AgCl2Cu in P3m1, (0001)-plane biaxial strain: +1.2%; GGA-PBE; reciprocal of the direction-averaged inverse hole effective mass: 0.831 m₀; E(ε) − E(0): 0.510 meV atom⁻¹; avg. in-plane stress (+ = tension): 0.428 GPa
Y2Sc2InN5 in R3m, +0.5% biaxial strain in the (0001) plane; GGA-PBEsol; reciprocal of the direction-averaged inverse hole effective mass: 0.601 m₀; E(ε) − E(0): 0.842 meV atom⁻¹; avg. in-plane stress (+ = tension): 2.055 GPa